1. PdTeSe in P21/m, (010) surface, 7.8 Å film: r2SCAN+SOC electron work function 4.7 eV
2. Al3PtMg3Ge2 in P-62m, (10-10) slab, 17.5 Å slab: r²SCAN electron work function 4.0 eV
3. ZrHfS2Se2, bismuth dopant on a zirconium site (Bi_Zr) in a sheet, 25% Bi doping: mBEEF electron work function 6.7 eV
4. AgYCa2 in P4mm, (110) slab, 10.3 Å slab: MGGAC electron work function 3.0 eV
5. CuRu4Zr5 in P4/mmm, (110) slab, 4.6 Å slab: r²SCAN electron work function 3.9 eV
6. NiS2 in Pnnm, (100) slab, 4.5 Å slab: SOGGA electron work function 4.9 eV
7. NiCaCN in P4/nmm, (100) slab, 6.8 Å slab: TM electron work function 3.0 eV
8. Sn2InSe4 in I-42d, (110) slab, 10.4 Å slab: MS-B86bl electron work function 4.9 eV
9. Sc6Te3SeS2 in C2/m, (010) slab, 17.4 Å slab: v2-sregTM electron work function 3.3 eV
10. CaNiSb2 in P4/nmm, (100) surface, 6.5 Å film: mBEEF electron work function 3.9 eV
11. Fe2LaSi, (11-20)-oriented film, roughly 8 angstroms thick, using the ordered phase's crystallographic axes: r²SCAN (remark: doubtful) electron work function 3.5 eV
12. HfBe2 in P6/mmm, (11-20) slab, 11.3 Å slab: HSE electron work function 4.4 eV